Simulation summary

ThOsSi3 (space group I4mm) / HSE06 hybrid DFT / density of states within about 0.4 eV of the Fermi level 0.270 states/eV per atom
Ga2AlP3 (space group P3m1), neutral Al vacancy (site 2 of 2), 36-atom cell, from the pure elements / DFT-LDA (remark: doubtful: it includes the strain energy of another functional's geometry) / defect formation energy 4.99 eV